First-principles data

HfWO4 (space group P4/mmm), biaxially strained by +3% in the (110) plane by PBE → N(E) within ~0.2 eV of EF 0.923 states/eV per atom, E_strained − E_unstrained 32.56 meV/atom, half-trace of the in-plane stress tensor (compression negative) 15.40 GPa